At the r2SCAN level, the Au_i defect in rhombohedral AlLaO3 (space group R-3c) shows a distance from the Au atom to its nearest neighbour, O (charge +3) of 1.97 Å, a distance from the Au atom to its nearest neighbour, O (charge +2) of 2.06 Å and a distance from the Au atom to its nearest neighbour, O (charge +1) of 2.00 Å.